DFT results

According to DFT-PBE, the (001) surface of hafnium phosphide [No. 225] (15.7 Å thick) has a mean distance to the nearest neighbour of 2.556 Å, a distance between the film's outermost nuclei of 13.42 Å and a shortest distance between two atoms of 2.451 Å.

According to rev-vdW-DF2, a (110) slab of SnPbS2 (~12 Å slab cut parallel to {100} of the cubic parent structure, with Mg occupying the outermost Pb sites) has a mean distance to the nearest neighbour of 2.610 Å, a height between the outermost atoms of 9.005 Å and a distance from a replaced site to the nearest atom of the rest of the film of 2.409 Å.

At the DFT-PBE level, the (001) surface of rutile germania [No. 136] (8.7 Å thick) shows a mean distance to the nearest neighbour of 1.838 Å, a distance between the film's outermost nuclei of 7.638 Å and a shortest distance between two atoms of 1.809 Å.

According to DFT-PBE, the (010) surface of Sc4AlInN6 [No. 59] (14.2 Å thick) has a mean distance to the nearest neighbour of 2.118 Å, a distance between the film's outermost nuclei of 12.54 Å and a shortest distance between two atoms of 1.946 Å.

At the DFT-PBEsol level, the (0001) surface of stannic oxide [No. 154] (8.3 Å thick) shows a mean distance to the nearest neighbour of 1.955 Å, a distance between the film's outermost nuclei of 6.115 Å and a shortest distance between two atoms of 1.921 Å.

At the DFT-PBE level, the (11-20) surface of rhombohedral molybdenum diboride (4.5 Å thick) shows a mean distance to the nearest neighbour of 1.889 Å, a distance between the film's outermost nuclei of 3.103 Å and a shortest distance between two atoms of 1.659 Å.

According to PBE+D3(BJ), a two-dimensional (2D) nanosheet of MoSTe [No. 160] (5 layers thick) has a mean distance to the nearest neighbour of 2.516 Å, a height between the outermost atoms of 28.77 Å and a mean spacing of the layers of 6.345 Å.

At the DFT-PBE level, the (11-20) surface of InBAsBi [No. 160] (6.2 Å thick) shows a mean distance to the nearest neighbour of 2.283 Å, a distance between the film's outermost nuclei of 4.803 Å and a shortest distance between two atoms of 1.996 Å.

According to DFT-PBE, the (100) surface of IrCoGeSi [No. 4] (18.8 Å thick) has a mean distance to the nearest neighbour of 2.384 Å, a distance between the film's outermost nuclei of 17.42 Å and a shortest distance between two atoms of 2.342 Å.

At the DFT-PBE level, the (11-20) surface of TiVC2 [No. 166] (7.5 Å thick) shows a mean distance to the nearest neighbour of 2.025 Å, a distance between the film's outermost nuclei of 6.022 Å and a shortest distance between two atoms of 1.920 Å.

According to DFT-PBE, the (11-20) surface of SnPbGe2 [P3m1] (6.7 Å film) has a mean distance to the nearest neighbour of 2.741 Å, a distance between the film's outermost nuclei of 5.236 Å and a shortest distance between two atoms of 2.708 Å.

At the DFT-PBEsol level, the (10-10) surface of indium(III) nitride (12.3 Å thick) shows a mean distance to the nearest neighbour of 2.108 Å, a distance between the film's outermost nuclei of 10.23 Å and a shortest distance between two atoms of 2.039 Å.

According to DFT-PBEsol, the (001) surface of ScGaN2 [Fd-3m] (10.9 Å film) has a mean distance to the nearest neighbour of 2.132 Å, a distance between the film's outermost nuclei of 8.768 Å and a shortest distance between two atoms of 2.067 Å.

At the DFT-r2SCAN level, the (100) surface of LaCuOSe [P4/nmm] (8.0 Å film) shows a mean distance to the nearest neighbour of 2.336 Å, a distance between the film's outermost nuclei of 6.199 Å and a shortest distance between two atoms of 2.254 Å.

At the DFT-PBEsol level, the (100) surface of PtPdSi [No. 12] (13.1 Å thick) shows a mean distance to the nearest neighbour of 2.409 Å, a distance between the film's outermost nuclei of 11.04 Å and a shortest distance between two atoms of 2.349 Å.

According to DFT-PBE, the (110) surface of In2AgSn [No. 123] (7.0 Å thick) has a mean distance to the nearest neighbour of 3.070 Å, a distance between the film's outermost nuclei of 5.091 Å and a shortest distance between two atoms of 2.913 Å.

At the DFT-PBEsol level, the (001) surface of magnesia (16.8 Å thick) shows a mean distance to the nearest neighbour of 2.100 Å, a distance between the film's outermost nuclei of 14.80 Å and a shortest distance between two atoms of 2.088 Å.

At the DFT-r2SCAN level, the (010) surface of Ge2BiSbTe5 [Cm] (6.1 Å film) shows a mean distance to the nearest neighbour of 2.771 Å, a distance between the film's outermost nuclei of 3.489 Å and a shortest distance between two atoms of 2.696 Å.

At the DFT-r2SCAN level, the (111) surface of L12 TiPt3 (6.8 Å thick) shows a mean distance to the nearest neighbour of 2.702 Å, a distance between the film's outermost nuclei of 4.471 Å and a shortest distance between two atoms of 2.694 Å.

According to DFT-PBEsol, the (001) surface of SnGeO4 [No. 14] (7.4 Å thick) has a mean distance to the nearest neighbour of 1.884 Å, a distance between the film's outermost nuclei of 6.785 Å and a shortest distance between two atoms of 1.796 Å.

According to DFT-PBEsol, the (10-10) surface of Pb6S5Se [No. 164] (3.6 Å thick) has a mean distance to the nearest neighbour of 2.629 Å, a distance between the film's outermost nuclei of 3.063 Å and a shortest distance between two atoms of 2.523 Å.

According to DFT (LDA), the (010) surface of MgZnO2 [No. 65] (7.7 Å thick) has a mean distance to the nearest neighbour of 1.883 Å, a distance between the film's outermost nuclei of 6.823 Å and a shortest distance between two atoms of 1.871 Å.

According to DFT-r2SCAN, the (111) surface of copper(I) oxide [No. 224] (7.3 Å thick) has a mean distance to the nearest neighbour of 1.837 Å and a shortest distance between two atoms of 1.819 Å.

At the DFT-PBEsol level, the (110) surface of cadmium telluride (4.6 Å thick) shows a mean distance to the nearest neighbour of 2.731 Å, a distance between the film's outermost nuclei of 2.808 Å and a shortest distance between two atoms of 2.731 Å.